Simulation summary

gas-phase reaction Rh(C5Me5)(chd) → Rh(chd) + C5Me5, chd: 1,3-cyclohexadiene | a collision-limit estimate on ωB97M-V//PBE0-D3(BJ) (remark: not checked against measurements; unsure, as CCSD(T) disagrees; a structure keeps a stray imaginary mode) | upper bound on log10(k∞/s⁻¹) at 200 °C -25.3 | upper bound on log10(k∞/s⁻¹) at 300 °C -17.1 | upper bound on log10(k∞/s⁻¹) at 400 °C -11.4
the gas-phase reaction Te(NHtBu)2 → Te(NHtBu) + NHtBu | a collision-limit estimate on PBE0-D3(BJ) (remark: not checked against measurements) | upper bound on log10(k∞/s⁻¹) at 200 °C -0.9 | upper bound on log10(k∞/s⁻¹) at 300 °C 2.9 | upper bound on log10(k∞/s⁻¹) at 400 °C 5.6
gas-phase reaction W(CO)5(PEt3) → W(CO)4(PEt3) + CO | a collision-limit estimate on r2SCAN-D4//PBE0-D3(BJ) (remark: not checked against measurements) | upper bound on log10(k∞/s⁻¹) at 200 °C -4.0 | upper bound on log10(k∞/s⁻¹) at 300 °C -0.1 | upper bound on log10(k∞/s⁻¹) at 400 °C 2.6
gas-phase reaction Mg(iPr)Cl → MgCl + iPr | a collision-limit estimate on CCSD(T)//PBE0-D3(BJ) (remark: not checked against measurements) | upper bound on log10(k∞/s⁻¹) at 200 °C -5.6 | upper bound on log10(k∞/s⁻¹) at 300 °C -1.5 | upper bound on log10(k∞/s⁻¹) at 400 °C 1.5
the gas-phase reaction Fe(CO)4(OH2) → Fe(CO)3(OH2) + CO | a collision-limit estimate on ωB97M(2)//PBE0-D3(BJ) (remark: not checked against measurements; far from the other functionals; a ground state's spin is unsure) | upper bound on log10(k∞/s⁻¹) at 200 °C -1.7 | upper bound on log10(k∞/s⁻¹) at 300 °C 2.0 | upper bound on log10(k∞/s⁻¹) at 400 °C 4.6
gas-phase reaction AuF → Au + F | a collision-limit estimate on ωB97M-V//PBE0-D3(BJ) (remark: not checked against measurements) | upper bound on log10(k∞/s⁻¹) at 200 °C -17.9 | upper bound on log10(k∞/s⁻¹) at 300 °C -12.2 | upper bound on log10(k∞/s⁻¹) at 400 °C -8.1
gas-phase reaction Cr(CO)5(NMe3) → Cr(CO)5 + NMe3 | a collision-limit estimate on ωB97M(2)//PBE0-D3(BJ) (remark: not checked against measurements) | upper bound on log10(k∞/s⁻¹) at 200 °C 3.4 | upper bound on log10(k∞/s⁻¹) at 300 °C 6.2 | upper bound on log10(k∞/s⁻¹) at 400 °C 8.2
gas-phase reaction InH2(OiPr) → InH(OiPr) + H | a collision-limit estimate on ωB97M-V//PBE0-D3(BJ) (remark: not checked against measurements) | upper bound on log10(k∞/s⁻¹) at 200 °C -16.0 | upper bound on log10(k∞/s⁻¹) at 300 °C -10.4 | upper bound on log10(k∞/s⁻¹) at 400 °C -6.4
the gas-phase reaction ZrF2Cl2 → ZrF2Cl + Cl | a collision-limit estimate on ωB97M-V//PBE0-D3(BJ) (remark: not checked against measurements) | upper bound on log10(k∞/s⁻¹) at 200 °C -36.7 | upper bound on log10(k∞/s⁻¹) at 300 °C -27.4 | upper bound on log10(k∞/s⁻¹) at 400 °C -20.8
the gas-phase reaction Ga(OtBu)3 → Ga(OtBu)2 + OtBu | a collision-limit estimate on PBE0-D3(BJ) (remark: not checked against measurements) | upper bound on log10(k∞/s⁻¹) at 200 °C -18.8 | upper bound on log10(k∞/s⁻¹) at 300 °C -11.9 | upper bound on log10(k∞/s⁻¹) at 400 °C -7.0
gas-phase reaction Ru(C6H6)(chd) → Ru(chd) + C6H6, chd: 1,3-cyclohexadiene | a collision-limit estimate on CCSD(T)//PBE0-D3(BJ) (remark: not checked against measurements) | upper bound on log10(k∞/s⁻¹) at 200 °C -17.6 | upper bound on log10(k∞/s⁻¹) at 300 °C -11.3 | upper bound on log10(k∞/s⁻¹) at 400 °C -6.8
gas-phase reaction Zr(NiPr2)4 → Zr(NiPr2)3 + NiPr2 | a collision-limit estimate on ωB97M(2)//PBE0-D3(BJ) (remark: not checked against measurements; the functionals disagree widely) | upper bound on log10(k∞/s⁻¹) at 200 °C -15.6 | upper bound on log10(k∞/s⁻¹) at 300 °C -9.1 | upper bound on log10(k∞/s⁻¹) at 400 °C -4.6
gas-phase reaction [WOF4]2 → 2 WOF4 | a collision-limit estimate on r2SCAN-D4//PBE0-D3(BJ) (remark: not checked against measurements; at the collision or kT/h limit) | upper bound on log10(k∞/s⁻¹) at 300 °C 13.1 | upper bound on log10(k∞/s⁻¹) at 400 °C 13.1
gas-phase reaction Zr(CF3)(NMe2)3 → Zr(NMe2)3 + CF3 | a collision-limit estimate on ωB97M(2)//PBE0-D3(BJ) (remark: not checked against measurements) | upper bound on log10(k∞/s⁻¹) at 200 °C -18.5 | upper bound on log10(k∞/s⁻¹) at 300 °C -11.9 | upper bound on log10(k∞/s⁻¹) at 400 °C -7.3
gas-phase reaction HfF4(NCMe) → HfF4 + MeCN, NCMe: acetonitrile | a collision-limit estimate on ωB97M-V//PBE0-D3(BJ) (remark: not checked against measurements) | upper bound on log10(k∞/s⁻¹) at 200 °C 8.4 | upper bound on log10(k∞/s⁻¹) at 300 °C 9.9 | upper bound on log10(k∞/s⁻¹) at 400 °C 11.0
gas-phase reaction TeEt2 → TeEt + Et | a collision-limit estimate on ωB97M-V//PBE0-D3(BJ) (remark: not checked against measurements) | upper bound on log10(k∞/s⁻¹) at 200 °C -3.4 | upper bound on log10(k∞/s⁻¹) at 300 °C 0.7 | upper bound on log10(k∞/s⁻¹) at 400 °C 3.5